HSE06 gives the O interstitial near the amorphous Al₂O₃/bixbyite In₂O₃(001) interface (1.9 Å from interface 2 in a-Al₂O₃, coordinated by 2 Al and 1 In in the +2 charge state and by 4 Al in the -2 charge state) (remark: one site in one model; a metastable level; the glass itself may hold the carrier; the defect moves or rebonds away from this site; its depth differs with its charge; this method missed its lab check) a 0/-1 transition level above the VBM of bixbyite In₂O₃ of 2.55 eV, a transition level below conduction band of bixbyite In2O3 (0/-1) of 0.05 eV, a trap energy E_T − E_V for the 0/-1 transition, with respect to the a-Al₂O₃ valence band of 2.17 eV, a CTL (0/-1) depth below the a-Al₂O₃ CBM of 3.27 eV, a -1/-2 transition level above the VBM of bixbyite In₂O₃ of 2.33 eV and a transition level below conduction band of bixbyite In2O3 (-1/-2) of 0.28 eV.